DFT results

crystal & method & result \\
\hline
CH3CH2CHC adsorbate on the Ni/Si-terminated NiSi(111) facet & rev-vdW-DF2 & shortest interfacial C–Si bond, adsorbate C to surface Si 1.86 angstrom; shortest interfacial C–Ni bond, adsorbate C to surface Ni 2.13 angstrom; longest C–C bond in the adsorbed species 1.53 angstrom \\
cyclo[C(CH2CH3)CH2CH2CHCH] adsorbed on Si-terminated CoSi2(111) & rev-vdW-DF2 & shortest interfacial C–Si bond, adsorbate C to surface Si 1.98 angstrom; longest C–C bond in the adsorbed species 1.55 angstrom \\
CCHCHCHC adsorbed on Mo/Si-terminated tetragonal MoSi2(110) & rev-vdW-DF2 & shortest interfacial C–Si bond, adsorbate C to surface Si 1.84 angstrom; shortest interfacial C–Mo bond, adsorbate C to surface Mo 2.27 angstrom; longest C–C bond in the adsorbed species 1.49 angstrom; r(C–H) within the adsorbate 1.10 angstrom \\
Ti(cyclo[CCHCHCHCH])(CH3)2Cp adsorbed on Si-terminated C49-TiSi2(021) (axes a < c < b) & rev-vdW-DF2 & shortest interfacial C–Si bond, adsorbate C to surface Si 1.90 angstrom; shortest interfacial C–Ti bond, adsorbate C to surface Ti 2.66 angstrom; largest Ti-C bond length inside the adsorbate 2.50 angstrom; longest C–C bond in the adsorbed species 1.45 angstrom \\